compound	system	functional	remark	result
bare (0001) face of ruthenium	(1-ethyl-1,4-cyclohexadiene)(ethylbenzene)ruthenium adsorbed on a full inhibitor layer of (dimethylamino)trimethylsilane (bound by SiMe3(NMe2) → SiC5H14N* + ½ H2; 1.9 per nm²), less one molecule per cell,, supercell area of 1.57 nm²	transition-state theory on r2SCAN+rVV10	not checked against measurements; with estimated vibrations	molecular desorption activation energy from the local Arrhenius slope at 250 °C 1.79 eV; log10 of the pre-exponential for desorption of the adsorbed molecule without reaction, in s⁻¹, at 250 °C 17.2; decadic logarithm of the molecular desorption rate constant in s⁻¹ at 150 °C -4.2; decadic logarithm of the molecular desorption rate constant in s⁻¹ at 250 °C -0.1; decadic logarithm of the molecular desorption rate constant in s⁻¹ at 350 °C 2.6
methylated amorphous SiO2 with 2.8 Si-CH3/nm² and 1.4 OH/nm² (model of SiOCH)	ethanol adsorbed, supercell area of 1.45 nm²	transition-state theory on HSE06-D3(BJ)//r2SCAN+rVV10	not checked against measurements; one patch of a glass that a learned potential made; the slab may have a lower form	molecular desorption activation energy from the local Arrhenius slope at 250 °C 0.66 eV; decadic logarithm of the molecular desorption rate constant in s⁻¹ at 150 °C 8.6; decadic logarithm of the molecular desorption rate constant in s⁻¹ at 250 °C 10.1; decadic logarithm of the molecular desorption rate constant in s⁻¹ at 350 °C 11.1; decadic logarithm of the molecular desorption rate constant in s⁻¹ at 450 °C 11.8
bare (110) face of tungsten	isopropanol adsorbed, supercell area of 1.13 nm²	transition-state theory on optB88-vdW//r2SCAN+rVV10	not checked against measurements	molecular desorption activation energy from the local Arrhenius slope at 250 °C 0.99 eV; decadic logarithm of the molecular desorption rate constant in s⁻¹ at 150 °C 4.5; decadic logarithm of the molecular desorption rate constant in s⁻¹ at 250 °C 6.8; decadic logarithm of the molecular desorption rate constant in s⁻¹ at 350 °C 8.3; decadic logarithm of the molecular desorption rate constant in s⁻¹ at 450 °C 9.4
non-crystalline HfO2 with 6.7 surface OH groups per square nanometer	tetrakis(dimethylamido)hafnium adsorbed on a full inhibitor layer of 3-hexyne (bound by hexyne + H* → C6H11*; 2.5 per nm²), less one molecule per cell,, supercell area of 1.19 nm²	transition-state theory on HSE06-D3(BJ)//r2SCAN+rVV10	not checked against measurements; one patch of a glass that a learned potential made; with estimated vibrations	molecular desorption activation energy from the local Arrhenius slope at 250 °C 1.05 eV; decadic logarithm of the molecular desorption rate constant in s⁻¹ at 150 °C 6.6; decadic logarithm of the molecular desorption rate constant in s⁻¹ at 250 °C 9.0; decadic logarithm of the molecular desorption rate constant in s⁻¹ at 350 °C 10.6
β-Si3N4(0001) surface terminated with 6.0 OH nm⁻² and 6.0 NH nm⁻²	butanal adsorbed, supercell area of 1.50 nm²	transition-state theory on HSE06-D3(BJ)//r2SCAN+rVV10	not checked against measurements; the slab has a lower form	molecular desorption activation energy from the local Arrhenius slope at 250 °C 0.63 eV; decadic logarithm of the molecular desorption rate constant in s⁻¹ at 150 °C 9.2; decadic logarithm of the molecular desorption rate constant in s⁻¹ at 250 °C 10.7; decadic logarithm of the molecular desorption rate constant in s⁻¹ at 350 °C 11.6; decadic logarithm of the molecular desorption rate constant in s⁻¹ at 450 °C 12.3
bare (110) face of molybdenum	MoO2Cl2 adsorbed on a full inhibitor layer of CF3COOH (bound by CF3COOH → C2OF3* + O* + ½ H2; 3.9 per nm²), less one molecule per cell,, supercell area of 1.54 nm²	transition-state theory on rev-vdW-DF2//r2SCAN+rVV10	not checked against measurements; with estimated vibrations	molecular desorption activation energy from the local Arrhenius slope at 400 °C 1.76 eV; decadic logarithm of the molecular desorption rate constant in s⁻¹ at 250 °C 1.2; decadic logarithm of the molecular desorption rate constant in s⁻¹ at 400 °C 5.0; decadic logarithm of the molecular desorption rate constant in s⁻¹ at 550 °C 7.4
amorphous Al2O3 with 7.2 OH per nm²	MoO2Cl2 adsorbed on a full inhibitor layer of pyrrole (bound by pyrrole + OH* → C4H4N* + H2O; 2.7 per nm²), less one molecule per cell,, 1.11 nm² cell	transition-state theory on r2SCAN+rVV10	not checked against measurements; one patch of a glass that a learned potential made; the slab has a lower form; with estimated vibrations	molecular desorption activation energy from the local Arrhenius slope at 400 °C 1.10 eV; log10 of the pre-exponential for desorption of the adsorbed molecule without reaction, in s⁻¹, at 400 °C 17.3; decadic logarithm of the molecular desorption rate constant in s⁻¹ at 250 °C 6.7; decadic logarithm of the molecular desorption rate constant in s⁻¹ at 400 °C 9.1; decadic logarithm of the molecular desorption rate constant in s⁻¹ at 550 °C 10.6
clean (100) surface of TiN	WCl5 adsorbed on a full inhibitor layer of aniline (bound by aniline → C6H6N* + ½ H2; 4.5 per nm²), supercell area of 1.78 nm²	transition-state theory on r2SCAN+rVV10	not checked against measurements; its electronic state is in doubt; the adsorbed precursor is ionized, so this holds only at about one per cell; with estimated vibrations	molecular desorption activation energy from the local Arrhenius slope at 400 °C 0.67 eV; log10 of the pre-exponential for desorption of the adsorbed molecule without reaction, in s⁻¹, at 400 °C 17.0; decadic logarithm of the molecular desorption rate constant in s⁻¹ at 250 °C 10.4; decadic logarithm of the molecular desorption rate constant in s⁻¹ at 400 °C 11.9; decadic logarithm of the molecular desorption rate constant in s⁻¹ at 550 °C 12.8